* V5Al3 [I4/mmm]: r²SCAN avg. Im ε_inter for λ from 800 to 2500 nm 40
* Zr3Pd4Ge2Si2 [Immm]: r²SCAN avg. Im ε_inter for λ from 800 to 2500 nm 33
* Li2BaZn2Si2 [R-3m]: r²SCAN avg. Im ε_inter for λ from 800 to 2500 nm 10
* CaV2As2 [I4/mmm]: r²SCAN avg. Im ε_inter for λ from 800 to 2500 nm 17
* Ta5WAs2 [Immm]: r²SCAN avg. Im ε_inter for λ from 800 to 2500 nm 34
* SrAl2 [Imma]: r²SCAN avg. Im ε_inter for λ from 800 to 2500 nm 25
* LaMgPd2P2 [P-3m1]: r²SCAN avg. Im ε_inter for λ from 800 to 2500 nm 21
* CaInGa [P63mc]: r²SCAN avg. Im ε_inter for λ from 800 to 2500 nm 12